First-principles data

* alpha-quartz SiO2 [P3221], Fe on Si's site, charge 0, spin 2, about C2 symmetry, nucleus: Si with 4 O at 1.60 to 1.62 Å, 3.2 Å from the atom with the most spin, mean of 2 alike: r2SCAN on HSE06 geometries (remark: the isotropic part lacks core polarization) ²⁹Si Fermi contact term -9.51 MHz, ²⁹Si anisotropic hyperfine parameter b (with A∥ = a + 2b) -1.04 MHz
* NH2/NH-terminated amorphous Si3N4 (4.3 NH2/nm², 4.3 NH/nm²), reaction N-H* + Ru(tmm)(CO)3 → N-Ru(CO)3(tmm·H)* (Ru(tmm)(CO)3 = tricarbonyl(trimethylenemethane)ruthenium) at a full inhibitor layer of hexafluoroacetylacetone (enol) (bound by Hhfac + NH2* → C5HO2F6* + NH3; 1.7 per nm²), in-plane cell area 1.16 nm²: rev-vdW-DF2//r2SCAN+rVV10 (remark: not checked against measurements; its edge-sharing tetrahedra may be unusually reactive; one patch of a glass that a learned potential made; the slab has a lower form) ΔE_rxn (separated reactants → adsorbed products) 1.28 eV
* reaction Ti(N(CH3)2)2Cl2* + SiCl3* → Ti(N(CH3)2)2Cl* + SiCl4* on Si-terminated C54-TiSi2(111): harmonic transition-state theory on r2SCAN+rVV10//rev-vdW-DF2 (remark: the same calculation in rev-vdW-DF2 missed its lab check on barriers; further bonds break past the saddle) log10 of the forward rate coefficient in s⁻¹ per surface site at 200 °C, for unit coverages of the reactants -4.1, log10 of the forward rate coefficient in s⁻¹ per surface site at 300 °C, for unit coverages of the reactants -1.0, log10 of the forward rate coefficient in s⁻¹ per surface site at 400 °C, for unit coverages of the reactants 1.2, base-10 logarithm of the per-site reverse rate constant in s⁻¹ at 300 °C and unit coverages 8.1
* gas-phase dissociative electron attachment e⁻ + HfCp2F → HfCpF⁻ + Cp: B2GP-PLYP-D3(BJ)//ωB97X-D3(BJ) (remark: not checked against measurements) 0 K thermochemical threshold energy 4.04 eV
* bare Cu(111) surface, I atom (bonded to Zr, and to 3 Cu of the surface; one of 2 alike) of intact adsorbed ZrI4, surface coverage 1.14 nm⁻²: r2SCAN ΔSCF on r2SCAN+rVV10 geometries (remark: its lab check passed, but had no case like this) binding energy of the I 3d5/2 photoemission line (zero at the Fermi level, calibrated using one measured line) 619.81 eV
* Si [Fd-3m], recoiling Si atom, bonded to 4 Si, 144-atom cell at 0 K, kicked along [0.33 0.32 1], 30° from pointing at a bonded neighbour, on a line that passes 1.2 Å from the Si atom 2.0 Å ahead: r2SCAN molecular dynamics (remark: not checked against measurements; may be too low, as the damage wasn't relaxed) displacement threshold T_d for residual damage of any type 23.7 eV, threshold displacement energy for Frenkel pair formation (not necessarily involving the struck atom) 23.7 eV
* gas-phase fragmentation of W(OH) into atomic tungsten and OH: PBE0-D3(BJ)//ωB97X-D3(BJ) (remark: not checked against measurements; includes a large, rough spin-orbit shift; a ground state's spin is unsure) BDE at 0 K 4.08 eV
* H-terminated GaN(0001), reaction InCH3(g) + H* → InH(CH3)* (insertion in a surface bond) at a surface Ga atom, three-quarters of the surface atoms H-terminated, A = 1.05 nm² per cell: ωB97M-V//r2SCAN+rVV10 (remark: not checked against measurements; other bonds change too) activation energy for the back reaction 1.78 eV
* gaseous BO2, name: boron dioxide: binary-encounter-Bethe (BEB) theory on Hartree-Fock orbitals with an ωB97M-V threshold (remark: not checked against measurements) peak total electron-impact ionisation cross-section 3.72 Å², position of the maximum in the electron ionisation cross-section 102 eV
* reaction Ru(Me-amd)2(CO)2* → Ru(Me-amd)2(CO)* + CO* on Ru(10-15), Me-amd: N,N'-dimethylacetamidinate: optB88-vdW//rev-vdW-DF2 (remark: the same calculation in rev-vdW-DF2 missed its lab check; DFT didn't follow the whole path) E_TS − E_IS, with the adsorbed reactant as initial state 0.48 eV, E_TS relative to the gas-phase reactant -5.06 eV
* Cu_Pd in a-Pd80Si20, average over sites: RPBE on r2SCAN geometries (remark: not checked against measurements; a learned potential made the glass; some hops differ from the host atom's; sites were chosen for an easy hop of the host's atom) attractive interaction energy with a neighbouring Pd vacancy (negative if repulsive) -0.07 eV
* cubic boron monophosphide, Sn substituting for P (Sn(P)), charge state -1: HSE06 (partly with r2SCAN force constants) + T-matrix (remark: not checked against measurements) resonant frequency of phonon–defect scattering 4.3 THz
* trigonal yttrium oxide fluoride, S substituting for O (S(O)): DD-RSH-CAM (remark: a charge may not be stable; the carriers may be the host's own; the host's gap may be too wide) (0/-) defect level above the top of the valence band 7.32 eV, (0/-) defect level below the bottom of the conduction band 1.21 eV, (-/2-) defect level above the top of the valence band 7.47 eV, (-/2-) defect level below the bottom of the conduction band 1.05 eV
* Au adatom on free-standing monolayer 2H-WTe2: rev-vdW-DF2 (remark: not checked against measurements) E^f[D^0] with fcc Au as the Au reservoir 2.17 eV
* gold dialuminide (AuAl2) [Fm-3m], C1 (fluorite) structure, fully relaxed tensile deformation in the [100] direction: RPBE (remark: the same calculation in r2SCAN missed its lab check; in r2SCAN an instability sets in before the peak) ideal strength in tension (first peak of the true stress vs. strain curve) 15.7 GPa
* zirconium(IV) carbide (ZrC) [Fm-3m], vacancy-mediated Ru diffusion, on the C sublattice, in a pair with one C vacancy: DFT-r2SCAN Bader charge of Ru in the lowest-energy configuration -1.42 e, magnetic moment of Ru in the lowest-energy state 0.13 Bohr magnetons, ΔV_rel (ground state) 15.8 Å³, d_min(Ru-Zr) in the lowest-energy configuration 2.33 Å, d_min(Ru-C) in the lowest-energy configuration 2.60 Å
* substitutional In at a top-layer Ni site of the Ni-terminated δ-Ni2Si(100) surface, lattice constants ordered b < a < c, indium displaced from the site upon relaxation: rev-vdW-DF2 height h of In above the top atoms of the bare surface 0.91 Å, In displacement from the ideal lattice site 0.92 Å, minimum In–Si interatomic distance 2.82 Å, minimum In–Ni interatomic distance 2.87 Å, atoms-in-molecules (AIM) charge of indium 0.35 e, maximum relaxation distance of any host atom 0.32 Å
* columbium (Nb) [Im-3m], Si_Nb at the (112) CTB, laterally displaced from the ideal structure: DFT-r2SCAN net atomic charge of Si from Bader analysis, site nearest the fault plane -1.18 e, d_min(Si–X) at the site nearest the fault plane, X = any neighboring atom 2.78 Å, Q_Bader(Si), far from the fault -1.19 e, Si nearest-neighbour distance far from the fault plane 2.826 Å, relaxation volume far from the fault -5.9 Å³
* FeCl2(10-14) surface, reaction Fe* + 2 Cl* + Hacac(g) → Fe vacancy + FeCl(acac)(g) + HCl(g) at a top Fe atom (originally bonded to 5 Cl), 1.50 nm² slab cell: HSE06-D3(BJ)//r2SCAN+rVV10 (remark: r2SCAN+rVV10 missed its lab check on which materials etch; includes a rearrangement of the surface; the vacancy's form may be peculiar to r2SCAN+rVV10) net reaction energy per atom removed 3.26 eV
* (110) surface of germanium with every outermost atom terminated by a single hydrogen atom, etch step (*Ge)(*GeH)2GeH + HCl(g) → (*Ge)(*GeH)2GeCl + H2(g) (HCl replacing H), A_cell = 1.36 nm²: rev-vdW-DF2//r2SCAN+rVV10 (remark: r2SCAN+rVV10 missed its lab check on barriers; a state may be no true minimum) reverse barrier height measured from the adsorbed product state 1.83 eV
* amorphous WO3 with 4.1 OH/nm² (model of the native oxide on W), HfI4 adsorbed, in-plane cell area 1.46 nm²: transition-state theory on rev-vdW-DF2//r2SCAN+rVV10 (remark: not checked against measurements; one patch of a glass that a learned potential made) Arrhenius activation energy of molecular desorption at 250 °C 0.96 eV, log10(k_des/s⁻¹) for molecular desorption at 150 °C 6.3, log10(k_des/s⁻¹) for molecular desorption at 250 °C 8.5, log10(k_des/s⁻¹) for molecular desorption at 350 °C 10.0, log10(k_des/s⁻¹) for molecular desorption at 450 °C 11.0
* amorphous Ta2O5 with 4.7 OH per nm², reaction O-H* + Si(nPr)(OMe)3 → O-Si(nPr)(OMe)2* + MeOH (Si(nPr)(OMe)3 = trimethoxy(propyl)silane), 1.27 nm² cell, gas at 10 Pa: transition-state theory on rev-vdW-DF2//r2SCAN+rVV10 (remark: not checked against measurements; one patch of a glass that a learned potential made; other bonds change too; the slab has a lower form) −k_B d ln k_des/d(1/T) of the gaseous product at 250 °C 0.62 eV, 250 °C desorption rate constant of the gaseous product, as log10(k/s⁻¹) 10.2
* clean TiN(100), butanal adsorbed, in-plane cell area 1.16 nm²: transition-state theory on rev-vdW-DF2//r2SCAN+rVV10 (remark: not checked against measurements) Arrhenius activation energy of molecular desorption at 250 °C 1.13 eV, log10(k_des/s⁻¹) for molecular desorption at 150 °C 5.1, log10(k_des/s⁻¹) for molecular desorption at 250 °C 7.7, log10(k_des/s⁻¹) for molecular desorption at 350 °C 9.4, log10(k_des/s⁻¹) for molecular desorption at 450 °C 10.7
* amorphous In-Ga-O with In:Ga = 1:2, O atom (bonded to 1 In and 3 Ga; 2.87 Å from the defect) at interstitial H (charge -1; as H on metal; nearest metals In at 1.9 Å, In at 1.9 Å, Ga at 2.7 Å, Ga at 2.8 Å and Ga at 3.3 Å): DFT-r2SCAN (remark: not checked against measurements; a learned potential made the glass; usually not the lowest form at this charge; without the cell's charged background, about 0.2 eV higher per unit of positive charge; with the core hole its sign may differ) ΔE_B(O 1s, initial state) with respect to the pristine-film O average 0.45 eV, defect-induced initial-state shift in the O 1s binding energy of the same atom 0.27 eV